DFT results

crystal, symmetry, functional, "theoretical direct gap E_g,dir with spin-orbit coupling included [eV]"
La4Au2O9, Pbcn, DFT (r2SCAN), 2.42